DFT results

We ran GGA-PBEsol on TiNbGaC (P-3m1) and found that its electronic density of states near the Fermi level (within about 0.2 eV) is 0.326 states/eV per atom, its Hill shear modulus is 118.4 GPa, its E_VRH is 287.7 GPa, its elastic modulus C11 is 328.7 GPa, its elastic modulus C12 is 82.71 GPa and its elastic modulus C13 is 100.3 GPa. When Sc4InAl (P-6m2, #187) (+3% shear deformation between [0001] and [1-100]) is calculated with r²SCAN, the electronic density of states near the Fermi level (within about 0.2 eV) is 1.259 states/eV per atom, the elastic strain energy is 3.085 meV/atom and the stress in shear is 1.489 GPa. We ran GGA-PBEsol on Ta3MoSnP3 (Amm2) and found that its electronic density of states near the Fermi level (within about 0.2 eV) is 0.418 states/eV per atom, its Hill shear modulus is 86.06 GPa, its E_VRH is 223.4 GPa, its νH is 0.298, its vL (polycrystal) is 5.279 km s⁻¹ and its isotropic aggregate VS is 2.830 km s⁻¹. When Sc3Ir2In (P4/mmm, #123) is calculated with vdW-DF3-opt1, the electronic density of states near the Fermi level (within about 0.2 eV) is 0.416 states/eV per atom. When NbCu2Pt (P4/mmm, #123) (at the lattice parameters of NbRu2Pt) is calculated with PBEsol+SOC, the electronic density of states near the Fermi level (within about 0.2 eV) is 1.457 states/eV per atom and the mean magnitude of the group velocity on the Fermi surface is 2.227 10⁵ m/s. When corundum-type V2O3 (R-3c, #167) is calculated with GGA-PBEsol, the electronic density of states near the Fermi level (within about 0.2 eV) is 0.304 states/eV per atom, the spin polarization around the Fermi energy is 23.06 % and the highest spin magnetic moment among all atomic sites is 0.868 μB. In the lab, it shows an ordered moment of 1.2 μB (for V). We ran r²SCAN on GdIr2Ga2 (I4/mmm, #139) (+2% strain along [001], no Poisson relaxation) and found that its electronic density of states near the Fermi level (within about 0.2 eV) is 0.468 states/eV per atom, its spin polarization around the Fermi energy is -10.84 %, its highest spin magnetic moment among all atomic sites is 7.158 μB, its elastic strain energy is 4.768 meV/atom and its uniaxial tensile stress (negative in compression) is 4.122 GPa. When HfCu2Al (P63/mmc, #194) (at the lattice parameters of TiCu2Al) is calculated with LDA, the electronic density of states near the Fermi level (within about 0.2 eV) is 0.299 states/eV per atom. We ran GGA-PBEsol on TaNi2Si2 (I4/mmm, #139) and found that its electronic density of states near the Fermi level (within about 0.2 eV) is 0.489 states/eV per atom, its Hill shear modulus is 83.75 GPa, its E_VRH is 222.7 GPa, its elastic modulus C11 is 283.9 GPa, its elastic modulus C12 is 186.2 GPa and its elastic modulus C13 is 171.9 GPa. We ran HSEsol+SOC on Zr4CdGa (I422, #97) and found that its electronic density of states near the Fermi level (within about 0.2 eV) is 0.593 states/eV per atom. When RhAl3 (C2/c, #15) is calculated with HSE06, the electronic density of states near the Fermi level (within about 0.2 eV) is 0.238 states/eV per atom. We ran r²SCAN on NiAu4Cu2 (I4/mmm, #139) and found that its electronic density of states near the Fermi level (within about 0.2 eV) is 0.366 states/eV per atom.